At the r²SCAN with HSE06 band edges level, indium substituting for cadmium in Cd3BeS4 (space group I-42m) (4d site at (0, 0.5, 0.25), at the chemical potential limit giving the lowest defect formation energy) (remark: further charges may be stable) shows a formation energy with Fermi level at valence band top (charge +1) of -1.76 eV and a formation energy with Fermi level at valence band top (charge -1) of 4.00 eV.
According to r²SCAN with HSE06 band edges, potassium substituting for barium in BaAl2O(BO3)2 (space group R32) (remark: further charges may be stable) has a unpaired electrons (charge 0) of 1 and a unpaired electrons (charge -1) of 0.00.
According to r²SCAN with HSE06 band edges, carbon substituting for oxygen in Zr3O3N2 (space group Cm) (2a site at x = 0.55, y = 0, z = 0.01, growth conditions giving the lowest defect formation energy) (remark: further charges may be stable) has a formation energy with Fermi level at valence band top (charge -2) of 7.36 eV.
At the r²SCAN+rVV10 with HSE06 band edges level, magnesium substituting for holmium in CsHoCdTe3 (space group Cmcm) (remark: further charges may be stable) shows a zero phonon line (electron capture at charge 0) of 1.81 eV, a relaxation energy (electron capture at charge 0) of 0.79 eV, a mean phonon energy (electron capture at charge 0) of 13 meV, a lower bound on the Huang Rhys factor (electron capture at charge 0) of 58.7, a classical barrier to nonradiative capture (electron capture at charge 0) of 0.33 eV and an emission peak if radiative (electron capture at charge 0) of 1.02 eV.
According to HSE06, the (010) cesium fluorosulfate surface (space group P2_1/c) (OF-terminated, with Cs beneath, from the bulk band edges) has an ionization energy of 8.28 eV.
At the HSE06 level, As on Ge's site next to Sb on Ge's site in rutile GeO2 (space group P42/mnm) shows a net spin moment (charge +2) of 0 μB and a net spin moment (charge 0) of 0 μB.
At the r2SCAN level, strontium orthoborate (space group R-3c) shows a nearest neighbours (B–O) of 1.39 Å and a nearest neighbours (Sr–O) of 2.50 Å.
According to HSE06, the (01-12) surface of rhombohedral K2Sn2O3 (space group R-3m) (ending in half a plane of K2O over Sn2O2, from the bulk band edges) has an ionization energy of 2.67 eV.
According to r²SCAN with HSE06 band edges, hydrogen on a lattice site in c-silicon has an emission width at 300 K (electron capture at charge +1) of 0.26 eV.
At the r2SCAN level, the (110) surface of FeCo2B (space group Pnma) (ending in CoB over FeCo) shows a moment within spheres of topmost atoms (Co) of 1.77 μB and a moment within spheres of topmost atoms (Fe) of 3.07 μB.
According to HSE06, Al on Si's site in Zn2Si2AsP3 (space group C2) has a transition level above valence band (0/-1) of 0.04 eV and a transition level below conduction band (0/-1) of 1.86 eV.
According to r²SCAN with HSE06 band edges, the hydrogen interstitial in magnesium tantalate (space group Pbcn) (under the most favorable growth conditions for the defect) has a formation energy with Fermi level at valence band top (charge +1) of -2.50 eV, a formation energy with Fermi level at valence band top (charge 0) of 2.09 eV and a formation energy with Fermi level at valence band top (charge -1) of 6.99 eV.